Simulation summary

| Crystal | Symmetry | Functional | Remark | Mixing energy relative to Nb2Cu and Nb2Ag in the P4/nmm structure [meV per atom] |
|---|---|---|---|---|
| Nb4CuAg | P4mm | LDA | doubtful: it includes the strain energy of another functional's geometry | 6.295 |